At the r2SCAN meta-GGA level, Pt3ScY2Si4 in P-4m2 (remark: metallic, and in good metals electrons carry most of the heat) shows a bulk over shear modulus of 2.70, a longitudinal sound speed of 4.98 km/s, a transverse sound speed of 2.48 km/s, a mean sound speed of 2.78 km/s, a Debye temperature of 316 K and a minimum lattice thermal conductivity of 0.80 W/(m K).

At the r²SCAN+U level, PtFeBiO6 in P-31c shows a bulk over shear modulus of 1.81, a longitudinal sound speed of 5.31 km/s, a transverse sound speed of 2.99 km/s, a mean sound speed of 3.33 km/s, a Debye temperature of 436 K and a minimum lattice thermal conductivity of 1.2 W/(m K).

According to r2SCAN meta-GGA, TiNb5 in C2/m (remark: metallic, and in good metals electrons carry most of the heat) has a bulk over shear modulus of 6.12, a longitudinal sound speed of 5.00 km/s, a transverse sound speed of 1.83 km/s, a mean sound speed of 2.08 km/s, a Debye temperature of 237 K and a minimum lattice thermal conductivity of 0.70 W/(m K).

At the r2SCAN meta-GGA level, PtRu3Ti4 in Pmmm (remark: metallic, and in good metals electrons carry most of the heat) shows a bulk over shear modulus of 2.77, a longitudinal sound speed of 5.81 km/s, a transverse sound speed of 2.87 km/s, a mean sound speed of 3.22 km/s, a Debye temperature of 392 K and a minimum lattice thermal conductivity of 1.1 W/(m K).

According to r2SCAN meta-GGA, AlTiHf in P63/mmc (remark: metallic, and in good metals electrons carry most of the heat) has a bulk over shear modulus of 1.54, a longitudinal sound speed of 5.36 km/s, a transverse sound speed of 3.16 km/s, a mean sound speed of 3.51 km/s, a Debye temperature of 398 K and a minimum lattice thermal conductivity of 0.94 W/(m K).

According to r2SCAN meta-GGA, Sn6Co4Ca in I-42m (remark: metallic, and in good metals electrons carry most of the heat) has a bulk over shear modulus of 1.75, a longitudinal sound speed of 4.88 km/s, a transverse sound speed of 2.78 km/s, a mean sound speed of 3.09 km/s, a Debye temperature of 345 K and a minimum lattice thermal conductivity of 0.82 W/(m K).

At the r²SCAN+rVV10 level, Y4AgTe2Se in P2/m (remark: metallic, and in good metals electrons carry most of the heat) shows a bulk over shear modulus of 2.17, a longitudinal sound speed of 4.20 km/s, a transverse sound speed of 2.25 km/s, a mean sound speed of 2.51 km/s, a Debye temperature of 249 K and a minimum lattice thermal conductivity of 0.54 W/(m K).

According to r2SCAN meta-GGA, Zn3PtRh2 in P-3m1 (remark: metallic, and in good metals electrons carry most of the heat) has a bulk over shear modulus of 2.40, a longitudinal sound speed of 5.02 km/s, a transverse sound speed of 2.60 km/s, a mean sound speed of 2.91 km/s, a Debye temperature of 364 K and a minimum lattice thermal conductivity of 1.0 W/(m K).

According to r2SCAN meta-GGA, Sn6Ti10B in P-31m (remark: metallic, and in good metals electrons carry most of the heat) has a bulk over shear modulus of 1.72, a longitudinal sound speed of 5.64 km/s, a transverse sound speed of 3.23 km/s, a mean sound speed of 3.59 km/s, a Debye temperature of 408 K and a minimum lattice thermal conductivity of 0.98 W/(m K).

According to r2SCAN meta-GGA, hexagonal EuO3H3 has a bulk over shear modulus of 2.79, a longitudinal sound speed of 4.54 km/s, a transverse sound speed of 2.24 km/s, a mean sound speed of 2.51 km/s, a Debye temperature of 358 K and a minimum lattice thermal conductivity of 1.1 W/(m K).

At the r²SCAN+rVV10 level, MnY4Se7 in Cm shows a bulk over shear modulus of 2.13, a longitudinal sound speed of 4.54 km/s, a transverse sound speed of 2.44 km/s, a mean sound speed of 2.72 km/s, a Debye temperature of 278 K and a minimum lattice thermal conductivity of 0.62 W/(m K).

According to r2SCAN meta-GGA, perovskite ZnGeO3 in Pnma has a bulk over shear modulus of 1.98, a longitudinal sound speed of 7.64 km/s, a transverse sound speed of 4.20 km/s, a mean sound speed of 4.68 km/s, a Debye temperature of 663 K and a minimum lattice thermal conductivity of 2.0 W/(m K).